DFT results

We ran TASK on an O vacancy with 2 neighboring O replaced by 2 N, near the a-Al₂O₃/a-InGaZnO₄ interface (0.2 Å into the amorphous InGaZnO4 from interface 1) (remark: one site in one model; includes a wider rearrangement of the stack; an unsure charge correction; the same calculation in HSE06 missed its lab check) and found that its thermodynamic transition level ε(+4/0) relative to the valence band maximum of amorphous InGaZnO₄ is 1.75 eV. When interstitial H near the interface of amorphous SiO2 on amorphous InGaZnO4 (model 2) (1.5 Å into the amorphous SiO2 from interface 1, bonded to 1 O at charge +1, bonded to 1 O at charge -1) is calculated with HISS (remark: one site in one model; one charge is only metastable; the H stays a proton, with its electrons on the stack's own atoms; its depth differs with its charge; the same calculation in HSE06 missed its lab check), the thermodynamic transition level ε(+1/0) relative to the valence band maximum of amorphous InGaZnO₄ is 4.88 eV.